[DFT-r2SCAN] Ag at the Σ5 (001) twist grain boundary in bcc Mo, substituting on the most compressed Mo site, one solute atom per 0.99 nm² (remark: this method missed its lab check): segregation energy from a substitutional site in bulk Mo (negative if bound) = -0.57 eV
[DFT-r2SCAN] Zr segregated to the coincidence interface between Mo(001) and TiN(001), substituting for Mo 3.0 Å from the interface plane, one solute atom per 0.79 nm², matched at 8:9 surface cells, rotated by 45°, TiN strained by -0.7% and -0.7% (remark: not checked against measurements; an idealized interface, with no sites tried inside the TiN): segregation energy from a substitutional site in bulk Mo (negative if bound) = -0.13 eV